Computed values

RhAuZn2 in P4/mmm by r2SCAN → 4d-projected local density of states at the Fermi level per eV per rhodium atom 0.28, 5d-projected local density of states at the Fermi level per eV per gold atom 0.024, 3d-projected local density of states at the Fermi level per eV per zinc atom 0.005
orthorhombic Ge4 Hf2 Ni4 Sc1 in Immm by r2SCAN → 3d-projected local density of states at the Fermi level per eV per scandium atom 0.86, 5d-projected local density of states at the Fermi level per eV per hafnium atom 0.47, 3d-projected local density of states at the Fermi level per eV per nickel atom 0.72, 4s-projected local density of states at the Fermi level per eV per germanium atom 0.011, 4p-projected local density of states at the Fermi level per eV per germanium atom 0.25
Cr2CoIr in P4/mmm by r2SCAN → 3d-projected local density of states at the Fermi level per eV per chromium atom 0.82, 3d-projected local density of states at the Fermi level per eV per cobalt atom 0.97, 5d-projected local density of states at the Fermi level per eV per iridium atom 0.68
Y2MnNi3Ga4 in P-4m2 by r2SCAN → 4d-projected local density of states at the Fermi level per eV per yttrium atom 0.75, 3d-projected local density of states at the Fermi level per eV per manganese atom 0.53, 3d-projected local density of states at the Fermi level per eV per nickel atom 0.56, 4s-projected local density of states at the Fermi level per eV per gallium atom 0.033, 4p-projected local density of states at the Fermi level per eV per gallium atom 0.49
monoclinic Nb1 Rh1 in P2/m by r2SCAN → 4d-projected local density of states at the Fermi level per eV per niobium atom 1.22, 4d-projected local density of states at the Fermi level per eV per rhodium atom 0.51
Hf5ZrIn6 in Cmmm by r2SCAN → 5d-projected local density of states at the Fermi level per eV per hafnium atom 0.84, 4d-projected local density of states at the Fermi level per eV per zirconium atom 0.90, 5s-projected local density of states at the Fermi level per eV per indium atom 0.024, 5p-projected local density of states at the Fermi level per eV per indium atom 0.17
ScPd14Ga in P4/mmm by r2SCAN → 3d-projected local density of states at the Fermi level per eV per scandium atom 0.14, 4d-projected local density of states at the Fermi level per eV per palladium atom 0.97, 4s-projected local density of states at the Fermi level per eV per gallium atom 0.090, 4p-projected local density of states at the Fermi level per eV per gallium atom 0.22
tetragonal Hf2 Mn1 Nb1 in P4/mmm by r2SCAN → 5d-projected local density of states at the Fermi level per eV per hafnium atom 0.98, 4d-projected local density of states at the Fermi level per eV per niobium atom 1.20, 3d-projected local density of states at the Fermi level per eV per manganese atom 0.68
tetragonal Bi1 Sb3 Sc4 in I4/mmm by r2SCAN+rVV10 → 3d-projected local density of states at the Fermi level per eV per scandium atom 0.21, 6s-projected local density of states at the Fermi level per eV per bismuth atom 0.001, 6p-projected local density of states at the Fermi level per eV per bismuth atom 0.095, 5s-projected local density of states at the Fermi level per eV per antimony atom 0.001, 5p-projected local density of states at the Fermi level per eV per antimony atom 0.083
tetragonal Fe1 Nb14 Pt1 in P4/mmm by r2SCAN → 4d-projected local density of states at the Fermi level per eV per niobium atom 0.64, 3d-projected local density of states at the Fermi level per eV per iron atom 0.80, 5d-projected local density of states at the Fermi level per eV per platinum atom 0.22
tetragonal Al1 Pd1 Rh1 Zn1 in P4mm by r2SCAN → 4d-projected local density of states at the Fermi level per eV per rhodium atom 0.38, 4d-projected local density of states at the Fermi level per eV per palladium atom 0.17, 3d-projected local density of states at the Fermi level per eV per zinc atom 0.008, 3p-projected local density of states at the Fermi level per eV per aluminum atom 0.26
orthorhombic Fe2 Rh1 Sc6 in Immm by r2SCAN → 3d-projected local density of states at the Fermi level per eV per scandium atom 0.80, 3d-projected local density of states at the Fermi level per eV per iron atom 0.62, 4d-projected local density of states at the Fermi level per eV per rhodium atom 0.15
hexagonal Fe6 Ge6 Sr1 in P6/mmm by r2SCAN → 4d-projected local density of states at the Fermi level per eV per strontium atom 0.18, 3d-projected local density of states at the Fermi level per eV per iron atom 0.37, 4s-projected local density of states at the Fermi level per eV per germanium atom 0.022, 4p-projected local density of states at the Fermi level per eV per germanium atom 0.11
orthorhombic Fe2 Mo4 Si5 in Ibam by r2SCAN → 4d-projected local density of states at the Fermi level per eV per molybdenum atom 1.16, 3d-projected local density of states at the Fermi level per eV per iron atom 0.92, 3p-projected local density of states at the Fermi level per eV per silicon atom 0.092
tetragonal In1 Mg1 Pd2 in P4/mmm by r2SCAN → 4d-projected local density of states at the Fermi level per eV per palladium atom 0.23, 5s-projected local density of states at the Fermi level per eV per indium atom 0.092, 5p-projected local density of states at the Fermi level per eV per indium atom 0.42
orthorhombic Ba1 Si6 in Cmcm by r2SCAN → 5d-projected local density of states at the Fermi level per eV per barium atom 0.48, 3p-projected local density of states at the Fermi level per eV per silicon atom 0.21
PtInBi in F-43m by r2SCAN → 5d-projected local density of states at the Fermi level per eV per platinum atom 0.22, 5s-projected local density of states at the Fermi level per eV per indium atom 0.15, 5p-projected local density of states at the Fermi level per eV per indium atom 0.22, 6s-projected local density of states at the Fermi level per eV per bismuth atom 0.055, 6p-projected local density of states at the Fermi level per eV per bismuth atom 0.32
Mg2Pd5SnSi2 in P4/mbm by r2SCAN → 4d-projected local density of states at the Fermi level per eV per palladium atom 0.19, 5s-projected local density of states at the Fermi level per eV per tin atom 0.069, 5p-projected local density of states at the Fermi level per eV per tin atom 0.39, 3p-projected local density of states at the Fermi level per eV per silicon atom 0.43
rhombohedral Co4 Ga3 Nb1 in R-3m by r2SCAN → 4d-projected local density of states at the Fermi level per eV per niobium atom 0.42, 3d-projected local density of states at the Fermi level per eV per cobalt atom 0.45, 4s-projected local density of states at the Fermi level per eV per gallium atom 0.028, 4p-projected local density of states at the Fermi level per eV per gallium atom 0.14
orthorhombic Ag1 In2 Y2 in Amm2 by r2SCAN → 4d-projected local density of states at the Fermi level per eV per yttrium atom 1.18, 4d-projected local density of states at the Fermi level per eV per silver atom 0.059, 5s-projected local density of states at the Fermi level per eV per indium atom 0.026, 5p-projected local density of states at the Fermi level per eV per indium atom 0.37
monoclinic As4 Eu3 Si2 in P21/c by r2SCAN+rVV10 → 5d-projected local density of states at the Fermi level per eV per europium atom 0.094, 4f-projected local density of states at the Fermi level per eV per europium atom 0.86, 3p-projected local density of states at the Fermi level per eV per silicon atom 0.020, 4s-projected local density of states at the Fermi level per eV per arsenic atom 0.003, 4p-projected local density of states at the Fermi level per eV per arsenic atom 0.053
trigonal dimolybdenum carbide in P-31m by r2SCAN → 4d-projected local density of states at the Fermi level per eV per molybdenum atom 0.86, 2p-projected local density of states at the Fermi level per eV per carbon atom 0.13
hexagonal niobium diselenide in P63mc by r2SCAN+rVV10 → 4d-projected local density of states at the Fermi level per eV per niobium atom 0.77, 4p-projected local density of states at the Fermi level per eV per selenium atom 0.10
rhombohedral Ba1 Cu2 Rh1 in R3m by r2SCAN → 5d-projected local density of states at the Fermi level per eV per barium atom 0.27, 4d-projected local density of states at the Fermi level per eV per rhodium atom 0.69, 3d-projected local density of states at the Fermi level per eV per copper atom 0.15